SrIrZn2 (R3m, No. 160), -4.5% equibiaxial strain in (0001)
functional: hybrid DFT (HSE06)
calculated electronic band gap: 0.0 eV

B5N2P2As (R3m)
functional: HSEsol
calculated electronic band gap: 0.8 eV

TaPd2 (C2/m, No. 12)
functional: hybrid DFT (HSE06)
calculated electronic band gap: 0.0 eV

SnBr4 (P-43m)
functional: DD-r²SCANH
calculated electronic band gap: 5.4 eV

Ta3Nb4 (I4/mmm, No. 139), -0.75% equibiaxial strain in (110)
functional: hybrid DFT (HSE06)
calculated electronic band gap: 0.0 eV

LaIr2GeSi (I4mm, No. 107)
functional: HSE12s
calculated electronic band gap: 0.0 eV

La3YO (Pm-3m, No. 221)
functional: sX-LDA
calculated electronic band gap: 0.0 eV

CaCu4In (F-43m), -1.5% uniaxial strain along [001]
functional: r²SCAN+D3(BJ)
calculated electronic band gap: 0.0 eV